Computed values

Nb2MoCN2 (space group P3m1) | DFT (PBEsol) | density: 8.468 g/cm³ | mean distance to the nearest neighbour: 2.187 Å | lattice constant a: 2.923 Å | lattice constant c: 8.530 Å | mean distance from the Mo site to its 6 nearest neighbours: 2.171 Å
Co1 Cu1 Mo2 (space group P3m1) | r2SCAN meta-GGA | density: 9.458 g/cm³ | mean distance to the nearest neighbour: 2.596 Å | lattice constant a: 2.686 Å | lattice constant c: 8.836 Å | mean distance from the Cu site to its 12 nearest neighbours: 2.664 Å
ordered CdS$_{0.25}$Se$_{0.5}$Te$_{0.25}$ (space group Cm) | r2SCAN meta-GGA | density: 5.409 g/cm³ | mean distance to the nearest neighbour: 2.627 Å | lattice constant a: 14.48 Å | lattice constant b: 4.375 Å | lattice constant c: 7.557 Å | β of the conventional cell: 100.3 °
HfSi3O8 (space group R3m) | DFT-LDA | density: 2.773 g/cm³ | mean distance to the nearest neighbour: 1.632 Å | lattice constant a: 5.410 Å | lattice constant c: 27.68 Å | mean distance from the Hf site to its 4 nearest neighbours: 1.891 Å
ordered KCl$_{0.5}$Br$_{0.5}$ (space group R$\bar{3}$m) | r2SCAN meta-GGA | density: 2.398 g/cm³ | mean distance to the nearest neighbour: 3.199 Å
ordered Ba$_{0.5}$Sr$_{0.5}$ZrO$_{3}$ (space group Fmm2) | DFT (PBEsol) (remark: doubtful: the cells may differ in a second way, such as a distortion that only some of them made, so their differences needn't come from the stated change) | density: 5.919 g/cm³ | mean distance to the nearest neighbour: 2.209 Å
ordered WSe$_{0.5}$Te$_{1.5}$ (space group C2/m) | rev-vdW-DF2 | density: 9.425 g/cm³ | mean distance to the nearest neighbour: 2.644 Å | lattice constant a: 28.51 Å | lattice constant b: 3.477 Å | lattice constant c: 6.016 Å | β of the conventional cell: 101.4 °
F1 H1 Sr1 (space group F$\bar{4}$3m) | DFT (PBEsol) | density: 3.733 g/cm³ | mean distance to the nearest neighbour: 2.496 Å | lattice constant a: 5.764 Å | mean distance from the Sr site to its 8 nearest neighbours: 2.496 Å